Computed values

## Zr2ReCN (#129)
PBEsol results
formation energy: -1.20 eV per atom

## Ba3TeO6 (#88)
r2SCAN+rVV10 results
formation energy: -2.58 eV per atom

## NaMg5CdInO8 (Immm)
r2SCANh results
formation energy: -2.40 eV per atom

## Lu3YO6 (#206)
HSE06 results
formation energy: -3.69 eV per atom

## KCuAl2Te4 (#142)
r2SCAN results
formation energy: -0.59 eV per atom

## Ca2LaInTe4 (I4/mmm)
r2SCAN results
formation energy: -1.55 eV per atom

## Sc4O3N (#166)
r2SCAN results
formation energy: -2.94 eV per atom

## AcInGa (#186)
r2SCAN+rVV10 results
formation energy: -0.68 eV per atom

## WMn2P12 (#15)
r2SCAN results
formation energy: -0.32 eV per atom

## Ta7CrFe8Sb8 (#216)
r2SCAN results
formation energy: -0.13 eV per atom

## Sc5O4N (#166)
r2SCAN results
formation energy: -2.98 eV per atom

## Cu2CdGeSe2S2 (#5)
r2SCAN results
formation energy: -0.47 eV per atom

## MoB4 (#71)
r2SCAN results
formation energy: -0.17 eV per atom

## AuAlSiTe4 (#82)
HSE06+D3 results
formation energy: -0.19 eV per atom

## Nb3Au (#221)
r2SCAN results
formation energy: -0.03 eV per atom

## MgCdSb4 (F222)
r2SCAN+rVV10 results
formation energy: -0.13 eV per atom

## VWO4 (P2/c)
r2SCAN+U results
formation energy: -2.29 eV per atom

## AgMgHgAlO4 (#10)
r2SCAN+rVV10 results
formation energy: -1.98 eV per atom

## Rb2GeH2 (#2)
r2SCAN results
formation energy: -0.13 eV per atom

## KLiSn2Te3 (#31)
r2SCANh results
formation energy: -0.68 eV per atom

## Pd2In2Ga (#164)
r2SCAN results
formation energy: -0.55 eV per atom

## Y3Sb2Te3 (#139)
r2SCAN+rVV10 results
formation energy: -1.41 eV per atom

## Cu4Mg2HfTiO8 (#15)
r2SCAN results
formation energy: -2.25 eV per atom

## KBa5Hf5NbO18 (Pmmm)
r2SCAN results
formation energy: -3.51 eV per atom